Calculated properties

1. Ir2Pt (space group I4/mmm): DFT-r2SCAN compression modulus 332 GPa
2. CaZrV2O8 (space group I-4m2): DFT-r2SCAN compression modulus 147 GPa
3. Y3Ag3SnS8 (space group R-3m): DFT-r2SCAN compression modulus 61 GPa
4. TlErP2Se6 (space group P21): r2SCAN+rVV10 compression modulus 30 GPa